Simulation summary

HSE06 ΔSCF on r2SCAN+rVV10 geometries run on bare GaAs(110) surface, surface As atom (bonded to 3 Ga and As; 0.2 Å below the adsorbate-free surface's top heavy atom) beside reacted SF6 (split into F3S (with no bond to the surface) and 3 × F (on Ga)), adsorbate coverage of 0.74 per nm² (remark: its lab check passed, but had no case like this; its calibration, in a metal, may not carry over; other products may be lower) finished: As 3d5/2 BE (vs. E_vac of the adsorbate-free surface, one-point calibration to experiment) = 46.02 eV
r2SCAN ΔSCF on r2SCAN+rVV10 geometries run on bare In0.5Ga0.5As(110) surface, surface As atom (bonded to 2 Ga and In, and to Ga of the adsorbate; 0.4 Å below the adsorbate-free surface's top heavy atom) beside reacted GaMe3 (split into C2H6Ga (on As) and CH3 (on Ga)), adsorbate coverage of 0.69 per nm² (remark: its lab check passed, but had no case like this; the alloy is an ordered stand-in; its calibration, in a metal, may not carry over; other products may be lower) finished: As 3d5/2 BE (vs. E_vac of the adsorbate-free surface, one-point calibration to experiment) = 45.68 eV